* amorphous Al2O3 surface with an OH density of 7.2 nm⁻², reaction O-H* + MoCl5 → O-MoCl4* + HCl at a full inhibitor layer of methanethiol (bound by MeSH + OH* → CH3S* + H2O; 4.5 per nm²), 1.11 nm² cell, gas at 10 Pa: transition-state theory on optB88-vdW//r²SCAN+rVV10 (remark: not checked against measurements; one patch of a glass that a learned potential made; the slab has a lower form; with estimated vibrations) log10 of the net rate per site in s⁻¹ at 250 °C, ignoring competing reactions -8.0, log10 of the net rate per site in s⁻¹ at 400 °C, ignoring competing reactions -6.7, log10 of the net rate per site in s⁻¹ at 550 °C, ignoring competing reactions -5.9
* a-Si3N4 with an areal density of 4.3 per nm² for NH2 and 4.3 per nm² for NH, reaction Mo(CO)6 → Mo(CO)5* + CO at a full inhibitor layer of butanoic acid (bound by nPrCOOH + NH2* → C4H7O2* + NH3; 4.3 per nm²), 1.16 nm² cell, gas at 10 Pa: transition-state theory on rev-vdW-DF2//r²SCAN+rVV10 (remark: not checked against measurements; its edge-sharing tetrahedra may be unusually reactive; one patch of a glass that a learned potential made; the slab has a lower form; with estimated vibrations) log10 of the net rate per site in s⁻¹ at 150 °C, ignoring competing reactions -27.5, log10 of the net rate per site in s⁻¹ at 250 °C, ignoring competing reactions -22.3, log10 of the net rate per site in s⁻¹ at 350 °C, ignoring competing reactions -18.8
* polar orthorhombic (Pca21) Hf0.5Zr0.5O2 with Al on 6.25% of the cation sites, Ce on 3.12% of the cation sites and compensating vacancies on 1.56% of the O sites, stress-free, one quasi-random Zr15Hf14Al2CeO63 cell: HSE average clamped static dielectric constant 24.3, clamped static relative permittivity along a (long axis) 20.2, clamped static relative permittivity along b 25.8, clamped static relative permittivity along the polar axis c 27.0
* amorphous SiO2 with 4.1 OH per nm², reaction O-H* + SnCl4 → O-SnCl3* + HCl, 1.45 nm² cell: r²SCAN+rVV10 (remark: one patch of a glass that a learned potential made; the slab has a lower form) H–Cl separation at the saddle point for the bond that forms 1.56 Å, Sn–O separation at the saddle point for the bond that forms 1.98 Å, dTS(O–H) of the bond cleaved in the reaction 1.21 Å, dTS(Sn–Cl) of the bond cleaved in the reaction 3.19 Å, lower bound on ν_imag of the transition state 85 cm⁻¹, zero-point correction to the TS energy referenced to the separated reactants -0.12 eV